First-principles data

Task: estimate the TASK result for the (101) face of tetragonal zirconium orthogermanate (ZrGeO₄) [No. 88] (film thickness 4.4 Å).
Answer: conduction band minimum below the vacuum level 2.5 eV

Q: What does rev-vdW-DF2 give for a two-dimensional structure of monoclinic ZrSnSSe₃ [No. 6] (1L) (remark: doubtful)?
A: The conduction band minimum below the vacuum level is 5.5 eV.

Task: estimate the rVV10 result for a two-dimensional structure of monoclinic InAlS₃ [No. 12] (1L).
Answer: conduction band minimum below the vacuum level 5.5 eV

Task: estimate the DFT (PBEsol) result for a (101)-oriented tetragonal Cu₂ZnI₄ surface [No. 121] (film thickness 15.9 Å).
Answer: conduction band minimum below the vacuum level 3.3 eV

Q: What does HSE06 hybrid DFT give for a (010)-oriented orthorhombic SrAu₂SnS₄ surface [No. 23] (film thickness 19.0 Å)?
A: The conduction band minimum below the vacuum level is 3.9 eV.

Task: estimate the HISS result for a sheet of As2S2Se [P21/c] (1 layer).
Answer: conduction band minimum below the vacuum level 3.2 eV

Task: estimate the BEEF-vdW result for a two-dimensional structure of monoclinic InGa₅Te₄S₂ [No. 8] (3 layers thick) (remark: doubtful).
Answer: conduction band minimum below the vacuum level 4.4 eV

Q: What does HSEsol give for Fe_Mo (site 2 of 4) in a sheet of TiMo₄S₈Se₂ (1 out of 8) (remark: doubtful: the run may have ended in a false, metastable or unconverged electronic or spin state)?
A: The conduction band minimum below the vacuum level is 5.0 eV.

Q: What does SCAN+rVV10 give for the (010) surface of K2PtSb2 [Cmcm] (14.5 Å film)?
A: The conduction band minimum below the vacuum level is 2.0 eV.

Q: What does rMGGAC give for a (010)-oriented slab of magnesium telluride (MgTe) (thickness of about 14 Å, with substitution of the outermost Te by Se)?
A: The conduction band minimum below the vacuum level is 2.8 eV.

Q: What does rVV10 give for a sheet of CdHgAsBr [Pmma] (2 layers)?
A: The conduction band minimum below the vacuum level is 4.9 eV.

Q: What does DFT-LDA give for a (100)-oriented tetragonal Cd₃Zn₂S₃Te₂ surface [No. 119] (film thickness 6.3 Å)?
A: The conduction band minimum below the vacuum level is 4.4 eV.

Q: What does rVV10 give for a two-dimensional structure of monoclinic ZrSnS₂Se₂ [No. 12] (2 layers thick) (remark: doubtful: the cells may differ in a second way, such as a distortion that only some of them made, so their differences needn't come from the stated change)?
A: The conduction band minimum below the vacuum level is 6.2 eV.

Q: What does HISS give for a (110)-oriented tetragonal ordered Mg₀.₅Zn₀.₅S surface [No. 122] (film thickness 5.9 Å)?
A: The conduction band minimum below the vacuum level is 2.7 eV.

Task: estimate the DFT (PBEsol) result for the (001) face of orthorhombic dilithium peroxide (LiO) [No. 62] (film thickness 9.2 Å).
Answer: conduction band minimum below the vacuum level 2.3 eV

Q: What does HSE06 hybrid DFT give for the (100) surface of Fe5O8 [C2/m] (14.3 Å film) (remark: doubtful: the run may have ended in a false, metastable or unconverged electronic or spin state)?
A: The conduction band minimum below the vacuum level is 3.4 eV.

Task: estimate the DFT-LDA result for the (100) surface of Pb2CdS3 [Imm2] (10.6 Å film).
Answer: conduction band minimum below the vacuum level 4.4 eV

Q: What does rev-vdW-DF2 give for a (100)-oriented orthorhombic In₂Ga₃As₂Sb₃ surface [No. 44] (film thickness 8.6 Å)?
A: The conduction band minimum below the vacuum level is 4.2 eV.

Q: What does TASK give for the (110) surface of CuBO2 [I-42d] (15.2 Å film)?
A: The conduction band minimum below the vacuum level is 2.5 eV.

Task: estimate the GAM result for a two-dimensional structure of Sb₆S₄Se₂Te₃ (remark: doubtful).
Answer: conduction band minimum below the vacuum level 4.0 eV

Q: What does DFT (PBEsol) give for the (001) surface of LuBiO4 [P2/c] (10.8 Å film)?
A: The conduction band minimum below the vacuum level is 6.4 eV.

Q: What does r2SCAN+D3(BJ)-ATM give for the (11-20) surface of Mg2CdZnSe4 [P3m1] (8.3 Å film)?
A: The conduction band minimum below the vacuum level is 3.6 eV.

Q: What does DFT (PBEsol) give for the (001) surface of BeP2 [P41212] (12.7 Å film)?
A: The conduction band minimum below the vacuum level is 4.2 eV.

Task: estimate the DFT-LDA result for a (111)-oriented antifluorite magnesium methanide surface (film thickness 18.8 Å).
Answer: conduction band minimum below the vacuum level 1.7 eV